DFT results

Calculations on the reaction O-H* + Hf(NEtMe)4 → O-Hf(NEtMe)3* + HNEtMe (Hf(NEtMe)4 = tetrakis(ethylmethylamido)hafnium) at a full inhibitor layer of butanethiol (bound by BuSH + OH* → C4H9S* + H2O; 3.3 per nm²) on a-HfO2 (6.7 OH/nm²) (surface cell area 1.19 nm², p = 10 Pa) with transition-state theory on ωB97M-V//r²SCAN+rVV10 (remark: not checked against measurements; from a constrained structure, not a true saddle; one patch of a glass that a learned potential made; with estimated vibrations) yield a common logarithm of the forward reaction rate coefficient (per second, from the adsorbed state) at 250 °C of -4.7.

Calculations on the reaction CF3COOH → O2CCF3* + H* (opening one of the surface's Si-O bonds) on a-SiO2 (4.1 OH/nm²) (surface cell area 1.45 nm², p = 10 Pa) with transition-state theory on HSE06-D3(BJ)//r²SCAN+rVV10 (remark: r2SCAN+rVV10 missed its lab check on sticking probabilities; a lower path may exist; one patch of a glass that a learned potential made; the slab has a lower form; with estimated vibrations) yield a common logarithm of the forward reaction rate coefficient (per second, from the adsorbed state) at 250 °C of -2.8.

Calculations on the reaction BCl3 → BCl2* + Cl* (opening one of the surface's Si-Si bonds) on H/Si(100)-(2×1) at one H per dimer atom (surface cell area 1.18 nm², p = 10 Pa) with transition-state theory on ωB97M-V//r²SCAN+rVV10 (remark: r2SCAN+rVV10 missed its lab check on sticking probabilities; with estimated vibrations) yield a common logarithm of the forward reaction rate coefficient (per second, from the adsorbed state) at 250 °C of -7.9.

With transition-state theory on optB88-vdW//r²SCAN+rVV10, we obtain for the reaction [C4H9S]* + Mo(C6H6)2 → [C4H9S]Mo(C6H6)* + C6H6 at a full inhibitor layer of butanethiol (bound by BuSH → C4H9S* + ½ H2; 5.9 per nm²) on clean Mo(110) (surface cell area 1.54 nm², p = 10 Pa) (remark: not checked against measurements; a structure isn't fully relaxed; from a constrained structure, not a true saddle; with estimated vibrations) a common logarithm of the forward reaction rate coefficient (per second, from the adsorbed state) at 250 °C of -52.9.

Calculations on the reaction [C2H2N3]* + HfCl4 → Cl* + [C2H2N3]HfCl3 at a full inhibitor layer of 1,2,4-triazole (bound by triazole + NH2* → C2H2N3* + NH3; 3.4 per nm²) on amorphous Si3N4 with 4.3 NH2 and 4.3 NH per nm² (1.16 nm² cell, gas at 10 Pa) with transition-state theory on optB88-vdW//r²SCAN+rVV10 (remark: not checked against measurements; its edge-sharing tetrahedra may be unusually reactive; one patch of a glass that a learned potential made; the slab has a lower form; with estimated vibrations) yield a common logarithm of the forward reaction rate coefficient (per second, from the adsorbed state) at 250 °C of -8.1.

Calculations on the reaction Mo(NtBu)2(NMe2)2 → Mo(NtBu)2(NMe2)* + NMe2* (Mo(NtBu)2(NMe2)2 = bis(tert-butylimido)bis(dimethylamido)molybdenum) at a full inhibitor layer of acetylacetone (enol) (bound by Hacac → C5H7O2* + ½ H2; 2.7 per nm²) on clean W(110) (surface cell area 1.48 nm², p = 10 Pa) with transition-state theory on optB88-vdW//r²SCAN+rVV10 (remark: not checked against measurements; from a constrained structure, not a true saddle; with estimated vibrations) yield a common logarithm of the forward reaction rate coefficient (per second, from the adsorbed state) at 250 °C of -29.3.

Calculations on the reaction [C4H9S]* + Ru(tmm)(CO)3 → [C4H9S]Ru(tmm)(CO)2* + CO (Ru(tmm)(CO)3 = tricarbonyl(trimethylenemethane)ruthenium) at a full inhibitor layer of butanethiol (bound by BuSH → C4H9S* + ½ H2; 5.7 per nm²), less one molecule per cell, on bare Ru(0001) (1.57 nm² cell, gas at 10 Pa) with transition-state theory on rev-vdW-DF2//r²SCAN+rVV10 (remark: not checked against measurements; from a constrained structure, not a true saddle; the true top may be higher; with estimated vibrations) yield a common logarithm of the forward reaction rate coefficient (per second, from the adsorbed state) at 250 °C of -5.2.

Calculations on the reaction [C2H3O2]* + MoO2Br2 → Br* + [C2H3O2]MoO2Br* at a full inhibitor layer of acetic acid (bound by AcOH + OH* → C2H3O2* + H2O; 5.4 per nm²) on a-Al2O3 (7.2 OH/nm²) (surface cell area 1.11 nm², p = 10 Pa) with transition-state theory on optB88-vdW//r²SCAN+rVV10 (remark: not checked against measurements; from a constrained structure, not a true saddle; one patch of a glass that a learned potential made; the reference layer relaxed to a lower form; the slab has a lower form; with estimated vibrations) yield a common logarithm of the forward reaction rate coefficient (per second, from the adsorbed state) at 400 °C of 2.8.

Calculations on the reaction Zr(NMe2)4 → Zr(NMe2)3* + NMe2* (Zr(NMe2)4 = tetrakis(dimethylamido)zirconium) at a full inhibitor layer of acetic acid (bound by AcOH + OH* → C2H3O2* + H2O; 4.5 per nm²), less one molecule per cell, on hydroxylated monoclinic ZrO2(-111) with 4.5 bridging OH nm⁻² (surface cell area 1.33 nm², p = 10 Pa) with transition-state theory on rev-vdW-DF2//r²SCAN+rVV10 (remark: not checked against measurements; from a constrained structure, not a true saddle; with estimated vibrations) yield a common logarithm of the forward reaction rate coefficient (per second, from the adsorbed state) at 250 °C of -1.7.

With transition-state theory on rev-vdW-DF2//r²SCAN+rVV10, we obtain for the reaction MoOF4 → MoOF3* + F* on a-Ta2O5 (4.7 OH/nm²) (surface cell area 1.27 nm², p = 10 Pa) (remark: this method missed its lab check on sticking probabilities; includes a surface proton's move; one patch of a glass that a learned potential made; the slab has a lower form; with estimated vibrations) a common logarithm of the forward reaction rate coefficient (per second, from the adsorbed state) at 250 °C of 5.6.

Calculations on the reaction O-[C3H9Si]* + MoCl5 → O-MoCl4* + [C3H9Si]Cl at a full inhibitor layer of (dimethylamino)trimethylsilane (bound by SiMe3(NMe2) + H* → SiC3H9* + C2H7N; 2.8 per nm²) on OH-covered Cu2O(100) (5.6 bridging OH per nm²), a model for native Cu oxide (surface cell area 1.43 nm², p = 10 Pa) with transition-state theory on HSE06-D3(BJ)//r²SCAN+rVV10 (remark: not checked against measurements; an unconfirmed saddle; its electronic state is in doubt; the adsorbed precursor is ionized, so this holds only at about one per cell; with estimated vibrations) yield a common logarithm of the forward reaction rate coefficient (per second, from the adsorbed state) at 400 °C of -6.9.

Calculations on the reaction RuO4 → RuO3* + O* at a full inhibitor layer of HCOOH (bound by HCOOH → CHO2* + ½ H2; 6.7 per nm²) on bare Cu(111) (1.48 nm² cell, gas at 10 Pa) with transition-state theory on rev-vdW-DF2//r²SCAN+rVV10 (remark: not checked against measurements; a surface atom is drawn up, over an unknown barrier; an unconfirmed saddle; the inhibitors move aside, over an unknown barrier; with estimated vibrations) yield a common logarithm of the forward reaction rate coefficient (per second, from the adsorbed state) at 250 °C of 1.4.

Calculations on the reaction O-[C5H13O2Si]* + MoO2Cl2 → O-MoOCl2(O[C5H13O2Si])* at a full inhibitor layer of trimethoxy(propyl)silane (bound by Si(nPr)(OMe)3 + H* → SiC5H13O2* + CH4O; 2.0 per nm²), less one molecule per cell, on amorphous TiO2 with 4.1 OH per nm² (1.46 nm² cell, gas at 10 Pa) with transition-state theory on ωB97M-V//r²SCAN+rVV10 (remark: not checked against measurements; from a constrained structure, not a true saddle; one patch of a glass that a learned potential made; with estimated vibrations) yield a common logarithm of the forward reaction rate coefficient (per second, from the adsorbed state) at 400 °C of 4.7.